Calculated properties

r2SCAN+rVV10 gives the Th-Pt-Au compound ThPtAu (space group P6̄m2, no. 187) a net magnetic moment of 0.0 μB per atom.